Simulation summary

| crystal | case | method | remark | mean cation–anion bond length in cation layer 1 (numbered from the surface, average of the two faces) [angstrom] | mean cation–anion bond length in cation layer 2 (numbered from the surface, average of the two faces) [angstrom] | mean cation–anion bond length in cation layer 3 (numbered from the surface, average of the two faces) [angstrom] | mean cation–anion bond length in cation layer 4 (numbered from the surface, average of the two faces) [angstrom] |
|---|---|---|---|---|---|---|---|
| slab model of the monoclinic HfO2 (011) surface (P21/c, free-standing, 8 cation layers) | 1 × (2 N replacing 3 O) per surface in a 37 Å² cell | r2SCAN+rVV10 | not checked against measurements | 2.070 | 2.125 | 2.129 | 2.120 |